Calculated properties

monoclinic Mg3ZnSeS3 (Cm, no. 8)
functional: PET-OMAD-S (machine-learned potential)
excess enthalpy over a mechanical mixture of Cm Mg3ZnSe4 and Cm Mg3ZnS4: -7.591 meV/atom